First-principles data

- Cd2Zn4S5Se (Cm), neutral Zn-on-Cd antisite (next to 4 S), 36-atom cell: PBEsol computed widest gap in the density of states around E_F 1.215 eV, computed electronic gap between occupied and empty levels 1.215 eV
- Ba2ZrS2Te2 (I4/mmm), neutral tellurium self-interstitial (Te_i), 35-atom cell, from the pure elements: HSE06 formation energy 1.45 eV